{"formula": "GeSiO4", "sg": "P-421m", "case": "+1.5% [001] uniaxial strain, lateral dimensions fixed", "xc": "WC", "computed smallest valence-to-conduction band gap at the same k-point [eV]": 2.667}
{"formula": "SrPbSbI", "sg": "Pmm2", "case": "on the lattice of SrPbAsI", "xc": "PBE+D3(BJ)", "effective mass of electrons [mₑ]": 0.78}
{"formula": "AlAg", "sg": "P4/mmm", "xc": "EAM (force field)", "isotropic shear modulus μ (Hill approximation) [GPa]": 29.25, "Young's modulus (Voigt–Reuss–Hill average) [GPa]": 79.41, "c11 [GPa]": 135.0, "c12 [GPa]": 60.38, "c13 [GPa]": 80.72, "c33 [GPa]": 122.2}
{"formula": "Cd3ZnSe4", "sg": "P3m1", "xc": "PET-OMat-S (machine-learned potential)", "softest optical mode frequency at q = 0 (negative if unstable) [cm^-1]": 30.65}